First-principles data

monoclinic Rb2Mn(SO4)2·6H2O (#14), (010) face, terminated by O over H
functional: r²SCAN+U
local magnetic moment of the topmost Mn atoms: 4.28 Bohr magnetons

orthorhombic FeY2C4 (#72), (110) face, terminated by Y over C
functional: DFT (r2SCAN)
local magnetic moment of the topmost Fe atoms: 0.38 Bohr magnetons

monoclinic Sr2CoB2O6 (#12), (11-2) face, terminated by O over O and Sr
functional: r²SCAN+U
local magnetic moment of the topmost Co atoms: 2.54 Bohr magnetons

freboldite (cobalt monoselenide), (10-11) face, terminated by a half-occupied layer of Co over Se
functional: DFT (r2SCAN)
local magnetic moment of the topmost Co atoms: 1.86 Bohr magnetons

tetragonal RhMgSr2O6 (#87), (101) face, terminated by a half-occupied layer of Mg over O
functional: DFT (r2SCAN)
local magnetic moment of the topmost Rh atoms: 1.13 Bohr magnetons

tetragonal Sc5Te4 (#87), (100) face, terminated by Te over Sc
functional: r²SCAN+rVV10
local magnetic moment of the topmost Sc atoms: 0.41 Bohr magnetons

orthorhombic ScY (#51), (001) face, terminated by Y over Sc
functional: DFT (r2SCAN)
local magnetic moment of the topmost Y atoms: 0.20 Bohr magnetons
local magnetic moment of the topmost Sc atoms: 0.36 Bohr magnetons

BaLa2FeS5 (I4/mcm), (112) surface, ending in half a plane of Fe2S2 over S
functional: DFT (r2SCAN)
local magnetic moment of the topmost Fe atoms: 3.18 Bohr magnetons